First-principles data

calcium lanthanum telluride (CaLa2Te4) [I-42d], (2 1 3) surface / r2SCAN / surface energy per unit area: 0.50 J/m^2
ZnCr2O2(PO4)2 [P21/c], double counting: following, kelvin: 600 / PBEsol+DMFT at 600 K, paramagnetic / DMFT band gap in the paramagnetic phase: 0.0 eV / max. long-lived local moment m_z (DMFT, PM phase): 2.01 Bohr magnetons / largest DMFT instantaneous on-site magnetic moment (z component): 2.38 Bohr magnetons
HgB3H2 [Fmmm] / r²SCAN+rVV10 / cell volume per atom: 13.1 Å^3/atom
copper vanadium oxide (CuV4O10) [C2/m] / r2SCAN (remark: the magnetic order is undecided) / total magnetic moment per atom: 0.00 μB/atom
iron tantalum selenide (Fe3TaSe5) [P21/m] / r²SCAN+rVV10 / largest atomic magnetic moment: 3.07 Bohr magnetons / saturation magnetization: 0.00 T / Fermi-level spin polarization magnitude: 0.00 % / FM stabilisation energy against the most favourable competing order: -215 meV per magnetic atom
cobalt tin bromide (Co2SnBr6) [I4mm] / r²SCAN+rVV10 / crystal density: 4.46 g/cm³ / decomposition energy ΔE_d (compound minus competing phases): 169 meV/atom / cohesive energy: 2.99 eV atom⁻¹
Li26MgBi9 intermetallic [P63/mcm] / HSE06 / calculated band gap E_g: 0.00 eV
osmium selenide (OsSe6) [P1] / r²SCAN+rVV10 / enthalpy of formation: -0.08 eV atom⁻¹
iron cobalt arsenide (FeCoAs2) [Cm] / r2SCAN / total magnetic moment per atom: 0.00 μB/atom
sodium chromium chloride (Na2CrCl4) [P21/c] / r²SCAN+U (remark: not an altermagnet) / current spin polarization P (maximized over direction): 0.00 % / maximal altermagnetic spin-splitting energy: 0.00 eV / average altermagnetic spin splitting: 0.000 eV
AuHfTiO5 [P1] / r²SCAN+U / crystal density: 8.21 g/cm³ / decomposition energy ΔE_d (compound minus competing phases): 53 meV/atom
copper zinc oxide (Cu2Zn3O4) [P-3m1] / r2SCAN / enthalpy of formation: -1.10 eV atom⁻¹
CsZnSb [P63/mmc] / r²SCAN+rVV10 / enthalpy of formation: -0.50 eV atom⁻¹
manganese iron sulfide (Mn4Fe3S7) [Pmmn] / r2SCAN / enthalpy of formation: -0.76 eV atom⁻¹
yttrium manganese indium oxide (YMnInO5) [Pnma] / r²SCAN+U / enthalpy of formation: -2.53 eV atom⁻¹
cobalt iridium oxide (CoIrO3) [P63/mmc] / r²SCAN+U / enthalpy of formation: -0.92 eV atom⁻¹